DFT results

Task: estimate the rev-vdW-DF2 result for Ti(NH3)CpCl adsorbed on N/Ti-terminated TiN(100).
Answer: Ti–N bond length in the adsorbate 2.32 Å